Within r²SCAN ΔSCF on r²SCAN+rVV10 geometries, a surface W atom (bonded to H and 10 W; level with the adsorbate-free surface's top heavy atom; one of 2 alike) beside reacted SiHMe3 (split into C3H9Si (on W) and H (on W)) on bare W(110) (coverage 0.88 per nm²) (remark: its lab check passed, but had no case like this; other products may be lower) is found to have a core-level W 4f7/2 binding energy (from the Fermi level, calibrated to one measured line) of 31.20 eV, a core-level W 4f7/2 binding-energy shift (relative to the substrate's own line) of -0.19 eV, an initial-state part of the W 4f7/2 shift (relative to the substrate's own line) of -0.02 eV and a final-state (screening) part of the W 4f7/2 shift (relative to the substrate's own line) of -0.17 eV.
SiO* → O* + Si* on Rh(111) was studied in harmonic transition-state theory on rev-vdW-DF2 (remark: this method missed its lab check on barriers), where its log10 of the forward rate constant in s⁻¹ (200 °C) equals 1.5, its log10 of the forward rate constant in s⁻¹ (300 °C) equals 3.4, its log10 of the forward rate constant in s⁻¹ (400 °C) equals 4.7, its log10 of the backward rate constant in s⁻¹ (300 °C, per site at unit coverages) equals 7.1 and its log10 of the reaction probability per collision from the gas (300 °C) equals 0.0.
Within r²SCAN+rVV10, XeF2 adsorbate on monoclinic HfO2(001) bearing 7.6 bridging F per nm² from fluorination (coverage 0.95 per nm², reacted: split into Xe (unbound) and 2 × F (on Hf), 2 Xe-F bonds opened) (remark: not checked against measurements; one of several forms of this termination; the surface is metastable, as it has a lower form; other products may be lower) is found to have a reactive adsorption energy from the gas (negative if exothermic) of -1.63 eV.
A Ga atom (bonded to 5 O at 1.91 to 2.03 Å) in non-crystalline In-Ga oxide of metal composition In:Ga = 1:5 (undefected host, quenched structure no. 1) was studied in LAK on r²SCAN geometries (remark: such values missed their lab check; a learned potential made the glass), where its quadrupole coupling C_Q of ⁷¹Ga equals 10.0 MHz.
Within HSE06-D3(BJ)//r²SCAN+rVV10, the reaction Ga* + 3 F* + 3 H(Me2amd)(g) → Ga vacancy + Ga(Me2amd)3(g) + 3 HF(g) (Me2amd = N,N'-dimethylacetamidinate) at a top Ga atom (originally bonded to 3 F and 2 O) on fluorinated β-Ga2O3(010) with 11.6 F/nm² (1.37 nm^2 surface supercell) (remark: r2SCAN+rVV10 missed its lab check on which materials etch; the surface is metastable, as it has a lower form) is found to have an overall reaction energy per atom removed of 4.31 eV.
Substitutional Cl on the S site (ClS) in tungstenite (WS2) [P6_3/mmc] was studied in r²SCAN+rVV10, where its unpaired electrons (charge +1) equals 0.0, its unpaired electrons (charge 0) equals 1, its unpaired electrons (charge -1) equals 0.0 and its local moment on the Cl atom (charge 0, in its PAW sphere) equals 0.07 μB.
Within rev-vdW-DF2//r²SCAN+rVV10, Ti(OMe)4 adsorbed on Si(100)-(2×1), with one OH and one H on each dimer, and every OH on the same side of the row (not dissociated, surface concentration 0.85E14 cm-2) (remark: not checked against measurements; counts from the monomer, though the vapour can be largely dimers; at best metastable, as a reacted form is lower in r2SCAN+rVV10) is found to have an adsorption energy (negative if bound) of -0.91 eV.
A Ga atom (bonded to 4 O; 2.75 Å from the defect) at an O vacancy holding one H (charge +1; as H on metal; the missing O was bonded to 1 In, 1 Ga and 1 Zn; nearest metals Zn at 2.0 Å, Ga at 2.0 Å, In at 2.5 Å, Ga at 2.7 Å and Ga at 3.1 Å) in amorphous InGaZnO4 (a-InGaZnO4) was studied in DFT-r2SCAN (remark: not checked against measurements; a learned potential made the glass; without the cell's charged background, about 0.2 eV higher per unit of positive charge; with the core hole its sign may differ), where its initial-state Ga 1s binding-energy shift (relative to its element's mean in the defect-free film) equals 0.09 eV and its initial-state Ga 1s binding-energy shift (relative to the same atom without the defect) equals 0.01 eV.